Computed values

With r2SCAN+rVV10//rev-vdW-DF2, we obtain for C2H4(ads) → CH2CH(ads) + H(ads) on the Rh(111) surface (remark: not checked against measurements; the slab's lower magnetic state isn't used) a reaction energy with each species adsorbed separately of -0.17 eV.